Compound & Space group & Theory & Remark & Magnetic moment [μB per atom] \\
\hline
Mg2Pd & P6222 & DFT-r2SCAN & - & 0.00 \\
tetragonal Ba$_{5}$Pd$_{4}$S & P$\bar{4}$m2 & DFT-r2SCAN & - & 0.00 \\
monoclinic LiMo$_{3}$N$_{4}$ & Pc & DFT-r2SCAN & - & 0.00 \\
trigonal Zn$_{2}$InPS$_{2}$ & P3m1 & r²SCAN+rVV10 & - & 0.00 \\
tetragonal CaErSe$_{2}$ & P4/mmm & DFT-r2SCAN & 4f moments left out & 0.00 \\
ScPb3 & Pm-3m & DFT-r2SCAN & - & 0.00 \\
Ag2Ni4Mn3Fe(PO4)6 & C2 & r²SCAN+U & the magnetic order is undecided & 0.23 \\
LiNiO2 & C2/m & r²SCAN+U & the magnetic order is undecided & 0.08 \\